Calculated properties

## Mg3Al14O24 (space group Cm, monoclinic)
DD-RSH-CAM results
computed lowest direct band-to-band transition energy minus band gap in DD-RSH-CAM: 0.15 eV